Computed values

Crystal & Case & Functional & Remark & Homogeneous-switching coercive field from the path's steepest slope, forward [MV/cm] & Backward-switching intrinsic E$_{c}$, from the steepest gradient of the energy–polarization path [MV/cm] \\
\hline
polar orthorhombic HfO$_{2}$ (space group Pca2_1) with 3.12% of the cations replaced by Si and 3.12% by Ce & stress-free, one quasi-random Hf30SiCeO64 cell, uniform polarization reversal with oxygen crossing the cation planes, through Pbcm & PBEsol & the same calculation in r2SCAN+rVV10 missed its lab check; real films switch at far lower fields & 19.8 & 18.2 \\
polar orthorhombic Hf$_{0.5}$Zr$_{0.5}$O$_{2}$ (space group Pca2_1) with 6.25% of the cations replaced by Sr and 6.25% by W & stress-free, one quasi-random Hf14Zr14Sr2W2O64 cell, uniform polarization reversal through the tetragonal structure & LDA & the same calculation in r2SCAN+rVV10 missed its lab check; real films switch at far lower fields & 8.2 & 9.1 \\
wurtzite AlN co-doped with Mg (8.33% of cation sites) and Zr (8.33% of cation sites) & (0001) film at -1% biaxial strain, one quasi-random Al40Mg4Zr4N48 cell, uniform polarization reversal through the layered hexagonal structure & LDA & the same calculation in r2SCAN+rVV10 missed its lab check; real films switch at far lower fields & 31.9 & 31.2 \\
wurtzite AlN co-doped with Zn (16.7% of cation sites) and Zr (16.7% of cation sites) & (0001) film at +2% biaxial strain, one quasi-random Al32Zn8Zr8N48 cell, uniform polarization reversal through the layered hexagonal structure & r2SCAN+rVV10 & this method missed its lab check; real films switch at far lower fields & 19.9 & 19.4 \\
polar orthorhombic HfO$_{2}$ (space group 29) with cation-site Sc at 6.25% and compensating O vacancies on 1.56% of the O sublattice & (001) film at +1% biaxial strain, one quasi-random Hf30Sc2O63 cell, uniform polarization reversal with oxygen crossing the cation planes, through Pbcm & r2SCAN+rVV10 & this method missed its lab check; real films switch at far lower fields & 18.1 & 17.9 \\
polar orthorhombic (Pca21) HfO2 with Y on 3.12% of the cation sites and P on 3.12% of the cation sites & stress-free, one quasi-random Hf30YPO64 cell, uniform polarization reversal with oxygen crossing the cation planes, through Pbcm & r2SCAN+rVV10 & this method missed its lab check; real films switch at far lower fields & 35.1 & 40.1 \\
Hf$_{0.5}$Zr$_{0.5}$O$_{2}$:(Al,H) in the polar Pca2₁ phase, 6.25% cation-site Al and 3.12% anion-site H & stress-free, one quasi-random Hf15Zr15Al2O62H2 cell, uniform polarization reversal with the polar and spacer layers swapping roles & LDA & the same calculation in r2SCAN+rVV10 missed its lab check; the saddle didn't fully converge; real films switch at far lower fields & 9.1 & 6.1 \\
wurtzite AlN co-doped with Zn (16.7% of cation sites) and Ti (16.7% of cation sites) & (0001) film at +1% biaxial strain, one quasi-random Al32Zn8Ti8N48 cell, uniform polarization reversal through the layered hexagonal structure & r2SCAN+rVV10 & this method missed its lab check; real films switch at far lower fields & 24.4 & 23.5 \\
polar orthorhombic HfO$_{2}$ (space group Pca2_1) with 3.12% of the cations replaced by Y and 3.12% by V & stress-free, one quasi-random Hf30YVO64 cell, uniform polarization reversal with oxygen crossing the cation planes, through Pbcm & LDA & the same calculation in r2SCAN+rVV10 missed its lab check; real films switch at far lower fields & 17.8 & 16.9 \\
polar orthorhombic Hf$_{0.5}$Zr$_{0.5}$O$_{2}$ (space group 29) with cation-site Ho at 6.25% and compensating O vacancies on 1.56% of the O sublattice & stress-free, one quasi-random Hf15Zr15Ho2O63 cell, uniform polarization reversal with the polar and spacer layers swapping roles & r2SCAN & the same calculation in r2SCAN+rVV10 missed its lab check; real films switch at far lower fields & 10.7 & 8.9 \\
polar orthorhombic (Pca21) Hf0.5Zr0.5O2 with Sr on 3.12% of the cation sites and Ta on 6.25% of the cation sites & stress-free, one quasi-random Zr15Hf14Ta2SrO64 cell, uniform polarization reversal with oxygen crossing the cation planes, through Pbcm & r2SCAN & the same calculation in r2SCAN+rVV10 missed its lab check; real films switch at far lower fields & 16.7 & 17.7 \\
wurtzite ZnO doped with Sn (2.08% of cation sites), charge-compensated by cation vacancies (2.08% of cation sites) & stress-free, one quasi-random Zn46SnO48 cell, uniform polarization reversal through the layered hexagonal structure & r2SCAN & the same calculation in r2SCAN+rVV10 missed its lab check; real films switch at far lower fields & 14.0 & 14.2 \\
polar orthorhombic (Pca21) ZrO2 with Ce on 12.5% of the cation sites & (001) film at -2% biaxial strain, one quasi-random Zr28Ce4O64 cell, uniform polarization reversal through the tetragonal structure & LDA & the same calculation in r2SCAN+rVV10 missed its lab check; real films switch at far lower fields & 10.3 & 10.0 \\
Pca2₁ Hf$_{0.5}$Zr$_{0.5}$O$_{2}$ with 6.25% Sn on the cation sites & (111) film at 0% biaxial strain, one quasi-random Hf15Zr15Sn2O64 cell, uniform polarization reversal with the polar and spacer layers swapping roles & PBEsol & the same calculation in r2SCAN+rVV10 missed its lab check; another path to the same state is lower; real films switch at far lower fields & 12.8 & 12.4 \\
Pca2₁ ZrO$_{2}$ with 6.25% Sn on the cation sites & (001) film at +2% biaxial strain, one quasi-random Zr30Sn2O64 cell, uniform polarization reversal with the polar and spacer layers swapping roles & r2SCAN+rVV10 & this method missed its lab check; the path passes a structure below both polar states; real films switch at far lower fields & 23.1 & 22.4 \\
polar orthorhombic Hf$_{0.75}$Zr$_{0.25}$O$_{2}$ (space group 29) with cation-site Ba at 3.12% and compensating O vacancies on 1.56% of the O sublattice & stress-free, one quasi-random Hf23Zr8BaO63 cell, uniform polarization reversal through the tetragonal structure & LDA & the same calculation in r2SCAN+rVV10 missed its lab check; real films switch at far lower fields & 13.2 & 7.3 \\
polar orthorhombic Hf$_{0.5}$Zr$_{0.5}$O$_{2}$ (space group 29) with cation-site Eu at 6.25% and compensating O vacancies on 1.56% of the O sublattice & stress-free, one quasi-random Hf15Zr15Eu2O63 cell, uniform polarization reversal with the polar and spacer layers swapping roles & r2SCAN+rVV10 & this method missed its lab check; real films switch at far lower fields & 10.8 & 7.5 \\
polar orthorhombic (Pca21) ZrO2 with Al on 6.25% of the cation sites and W on 3.12% of the cation sites & stress-free, one quasi-random Zr29Al2WO64 cell, uniform polarization reversal with oxygen crossing the cation planes, through Pbcm & r2SCAN & the same calculation in r2SCAN+rVV10 missed its lab check; real films switch at far lower fields & 12.8 & 12.7 \\
polar orthorhombic (Pca21) HfO2 with In on 6.25% of the cation sites and compensating vacancies on 1.56% of the O sites & (111) film at +2% biaxial strain, one quasi-random Hf30In2O63 cell, uniform polarization reversal with the polar and spacer layers swapping roles & LDA & the same calculation in r2SCAN+rVV10 missed its lab check; another path to the same state is lower; real films switch at far lower fields & 18.0 & 13.9 \\
wurtzite AlN co-doped with Be (12.5% of cation sites) and Ti (12.5% of cation sites) & stress-free, one quasi-random Al36Be6Ti6N48 cell, uniform polarization reversal through the layered hexagonal structure & LDA & the same calculation in r2SCAN+rVV10 missed its lab check; real films switch at far lower fields & 15.1 & 15.8 \\
wurtzite GaN co-doped with Mg (16.7% of cation sites) and Si (16.7% of cation sites) & (0001) film at 0% biaxial strain, one quasi-random Ga32Mg8Si8N48 cell, uniform polarization reversal through the layered hexagonal structure & r2SCAN+rVV10 & this method missed its lab check; real films switch at far lower fields & 42.6 & 43.6 \\
polar orthorhombic Hf$_{0.5}$Zr$_{0.5}$O$_{2}$ (space group 29) with cation-site Er at 6.25% and compensating O vacancies on 1.56% of the O sublattice & (001) film at 0% biaxial strain, one quasi-random Hf15Zr15Er2O63 cell, uniform polarization reversal through the tetragonal structure & PBEsol & the same calculation in r2SCAN+rVV10 missed its lab check; real films switch at far lower fields & 10.9 & 8.2 \\
polar orthorhombic (Pca21) Hf0.5Zr0.5O2 with Sr on 3.12% of the cation sites and compensating vacancies on 1.56% of the O sites & (111) film at -2% biaxial strain, one quasi-random Zr16Hf15SrO63 cell, uniform polarization reversal with the polar and spacer layers swapping roles & LDA & the same calculation in r2SCAN+rVV10 missed its lab check; real films switch at far lower fields & 8.6 & 4.7 \\
polar orthorhombic (Pca21) ZrO2 with uncompensated vacancies on 1.56% of the O sites & (111) film at -2% biaxial strain, Zr32O63 cell, uniform polarization reversal with the polar and spacer layers swapping roles & LDA & the same calculation in r2SCAN+rVV10 missed its lab check; real films switch at far lower fields & 9.2 & 9.6 \\
polar orthorhombic (Pca21) ZrO2 & (101) film at +3% biaxial strain, uniform polarization reversal with oxygen crossing the cation planes, through Pbcm & LDA & the same calculation in r2SCAN+rVV10 missed its lab check; real films switch at far lower fields & 17.6 & 17.6 \\
polar orthorhombic Hf$_{0.75}$Zr$_{0.25}$O$_{2}$ (space group 29) with cation-site Mg at 6.25% and compensating O vacancies on 3.12% of the O sublattice & stress-free, one quasi-random Hf23Zr7Mg2O62 cell, uniform polarization reversal with the polar and spacer layers swapping roles & PBEsol & the same calculation in r2SCAN+rVV10 missed its lab check; real films switch at far lower fields & 11.5 & 6.2 \\
polar orthorhombic HfO$_{2}$ (space group 29) with cation-site La at 6.25% and compensating O vacancies on 1.56% of the O sublattice & (111) film at -1% biaxial strain, one quasi-random Hf30La2O63 cell, uniform polarization reversal through the tetragonal structure & PBEsol & the same calculation in r2SCAN+rVV10 missed its lab check; the tetragonal structure is distorted; real films switch at far lower fields & 10.3 & 10.1 \\
polar orthorhombic (Pca21) Hf0.5Zr0.5O2 with Ca on 3.12% of the cation sites and Ta on 6.25% of the cation sites & stress-free, one quasi-random Zr15Hf14Ta2CaO64 cell, uniform polarization reversal with oxygen crossing the cation planes, through Pbcm & LDA & the same calculation in r2SCAN+rVV10 missed its lab check; real films switch at far lower fields & 17.2 & 17.4 \\
wz-ZnO with a cation-site Be concentration of 8.33% & (0001) film at -1% biaxial strain, one quasi-random Zn44Be4O48 cell, uniform polarization reversal through the layered hexagonal structure & LDA & the same calculation in r2SCAN+rVV10 missed its lab check; real films switch at far lower fields & 38.8 & 39.4 \\
polar orthorhombic ZrO$_{2}$ (space group Pca2_1) with 3.12% of the cations replaced by Ba and 3.12% by W & stress-free, one quasi-random Zr30BaWO64 cell, uniform polarization reversal with oxygen crossing the cation planes, through Pbcm & LDA & the same calculation in r2SCAN+rVV10 missed its lab check; real films switch at far lower fields & 13.9 & 16.7 \\
cation-deficient wurtzite AlN with 2.08% of cation sites vacant to compensate O on 6.25% of anion sites & (0001) film at -3% biaxial strain, Al47N45O3 cell, uniform polarization reversal through the layered hexagonal structure & LDA & the same calculation in r2SCAN+rVV10 missed its lab check; real films switch at far lower fields & 50.4 & 50.5 \\
polar orthorhombic (Pca21) ZrO2 with Ga on 6.25% of the cation sites and compensating vacancies on 1.56% of the O sites & (111) film at -1% biaxial strain, one quasi-random Zr30Ga2O63 cell, uniform polarization reversal with the polar and spacer layers swapping roles & PBEsol & the same calculation in r2SCAN+rVV10 missed its lab check; the polar phase is strongly distorted; real films switch at far lower fields & 5.9 & 3.2 \\